Computed values

[r²SCAN] AuCu3-type YIn3: electronic DOS in a window of about ±0.2 eV centered on the Fermi energy = 0.420 states/eV per atom, average v_F = 7.552 10⁵ m/s
[GGA-PBEsol] fcc lanthanum (No. 225): electronic DOS in a window of about ±0.2 eV centered on the Fermi energy = 1.766 states/eV per atom, average v_F = 4.535 10⁵ m/s, Hill-averaged shear modulus G_H = 17.41 GPa, VRH-averaged elastic modulus E = 42.87 GPa, second-order elastic constant C11 = 42.62 GPa, second-order elastic constant C12 = 18.53 GPa [experiment: C11 34.5 GPa (fcc, single crystal, 298 K, metastable fcc phase), C12 20.4 GPa (fcc, single crystal, 298 K, metastable fcc phase); La (dhcp, P63/mmc): shear modulus 14.9 GPa, Young's modulus 38 GPa]
[r²SCAN] rock-salt titanium monocarbide (No. 225): electronic DOS in a window of about ±0.2 eV centered on the Fermi energy = 0.129 states/eV per atom, ħω_p (directional average) = 3.815 eV, (ρλ)_avg over directions = 23.23 10⁻¹⁶ Ω m²
[GGA-PBE] niobium(IV) carbide (NbC) (No. 187), using the WC cell parameters: electronic DOS in a window of about ±0.2 eV centered on the Fermi energy = 0.698 states/eV per atom, average v_F = 4.206 10⁵ m/s, ħω_p (directional average) = 5.913 eV, ab-plane unscreened plasma frequency = 5.911 eV, c-axis Drude plasma frequency = 5.917 eV, (ρλ)_avg over directions = 6.690 10⁻¹⁶ Ω m²
[GGA-PBE] Nb2CAs MAX phase: electronic DOS in a window of about ±0.2 eV centered on the Fermi energy = 0.355 states/eV per atom
[LDA] Ag2CuAl (No. 119): electronic DOS in a window of about ±0.2 eV centered on the Fermi energy = 0.290 states/eV per atom, average v_F = 10.28 10⁵ m/s
[r²SCAN] hexagonal vanadium diboride: electronic DOS in a window of about ±0.2 eV centered on the Fermi energy = 0.380 states/eV per atom, average v_F = 5.106 10⁵ m/s, ħω_p (directional average) = 6.173 eV, ab-plane unscreened plasma frequency = 5.808 eV, c-axis Drude plasma frequency = 6.846 eV, (ρλ)_avg over directions = 7.227 10⁻¹⁶ Ω m²
[GGA-PBEsol] CaCu5-type LaCu5 (No. 191): electronic DOS in a window of about ±0.2 eV centered on the Fermi energy = 0.676 states/eV per atom, Hill-averaged shear modulus G_H = 35.11 GPa, VRH-averaged elastic modulus E = 95.39 GPa, second-order elastic constant C11 = 156.5 GPa, second-order elastic constant C12 = 83.45 GPa, second-order elastic constant C13 = 91.16 GPa
[LDA] TiNiSb (No. 216): electronic DOS in a window of about ±0.2 eV centered on the Fermi energy = 1.193 states/eV per atom, average v_F = 2.356 10⁵ m/s
[r²SCAN] VFe2Cd (No. 225) (remark: doubtful): electronic DOS in a window of about ±0.2 eV centered on the Fermi energy = 1.071 states/eV per atom, average v_F = 2.272 10⁵ m/s, spin polarization ratio near the Fermi energy = -42.35 %, largest local magnetic moment (spin contribution) = 2.652 Bohr magnetons
[GGA-PBEsol] body-centered cubic barium metal, under 4.5 GPa (remark: doubtful): electronic DOS in a window of about ±0.2 eV centered on the Fermi energy = 1.096 states/eV per atom
[r2SCAN+D3(BJ)-ATM] W2IrCu (No. 25): electronic DOS in a window of about ±0.2 eV centered on the Fermi energy = 0.606 states/eV per atom, average v_F = 4.219 10⁵ m/s
[RPBE+D3] MgSnP (No. 129): electronic DOS in a window of about ±0.2 eV centered on the Fermi energy = 0.191 states/eV per atom
[r²SCAN] alpha-molybdenum diboride: electronic DOS in a window of about ±0.2 eV centered on the Fermi energy = 0.477 states/eV per atom, average v_F = 6.636 10⁵ m/s, Hill-averaged shear modulus G_H = 174.6 GPa, VRH-averaged elastic modulus E = 441.7 GPa, second-order elastic constant C11 = 625.2 GPa, second-order elastic constant C12 = 135.3 GPa [experiment: MoB2 (phase not stated): Young's modulus 569 GPa]
[LDA] TiRhIrAl (No. 99), using the TiRhCoAl cell parameters: electronic DOS in a window of about ±0.2 eV centered on the Fermi energy = 0.788 states/eV per atom, average v_F = 3.052 10⁵ m/s
[GGA-PBEsol] MgNiAs (No. 216): electronic DOS in a window of about ±0.2 eV centered on the Fermi energy = 0.525 states/eV per atom, average v_F = 5.802 10⁵ m/s, Hill-averaged shear modulus G_H = 42.54 GPa, VRH-averaged elastic modulus E = 112.1 GPa, second-order elastic constant C11 = 159.4 GPa, second-order elastic constant C12 = 74.34 GPa
[GGA-PBEsol] Ni3CuIn2 (No. 187), using the Ni3AgIn2 cell parameters: electronic DOS in a window of about ±0.2 eV centered on the Fermi energy = 0.594 states/eV per atom, ħω_p (directional average) = 4.054 eV, ab-plane unscreened plasma frequency = 3.664 eV, c-axis Drude plasma frequency = 4.740 eV, (ρλ)_avg over directions = 13.46 10⁻¹⁶ Ω m², in-plane ρ_0 × λ (⊥ c) = 15.42 10⁻¹⁶ Ω m²
[LDA] TiVMoC2 (No. 160): electronic DOS in a window of about ±0.2 eV centered on the Fermi energy = 0.416 states/eV per atom
[WC] dimolybdenum nitride (Mo2N) (No. 136), using the Ti2N cell parameters: electronic DOS in a window of about ±0.2 eV centered on the Fermi energy = 0.710 states/eV per atom
[optB88-vdW] Li2RhGa (No. 216): electronic DOS in a window of about ±0.2 eV centered on the Fermi energy = 0.339 states/eV per atom, average v_F = 7.564 10⁵ m/s
[r²SCAN] TaMoN2 (No. 44): electronic DOS in a window of about ±0.2 eV centered on the Fermi energy = 0.339 states/eV per atom, average v_F = 4.982 10⁵ m/s
[GGA-PBEsol] Pt2Ga3 (No. 164): electronic DOS in a window of about ±0.2 eV centered on the Fermi energy = 0.228 states/eV per atom, ħω_p (directional average) = 5.160 eV, ab-plane unscreened plasma frequency = 5.637 eV, c-axis Drude plasma frequency = 4.039 eV, (ρλ)_avg over directions = 16.80 10⁻¹⁶ Ω m², in-plane ρ_0 × λ (⊥ c) = 14.45 10⁻¹⁶ Ω m²
[r²SCAN] Ta2WN3 (No. 189): electronic DOS in a window of about ±0.2 eV centered on the Fermi energy = 0.446 states/eV per atom, Hill-averaged shear modulus G_H = 149.4 GPa, VRH-averaged elastic modulus E = 390.2 GPa, second-order elastic constant C11 = 502.2 GPa, second-order elastic constant C12 = 266.2 GPa, second-order elastic constant C13 = 210.1 GPa
[RPBE] anti-NiAs-type niobium mononitride: electronic DOS in a window of about ±0.2 eV centered on the Fermi energy = 0.216 states/eV per atom, average v_F = 4.216 10⁵ m/s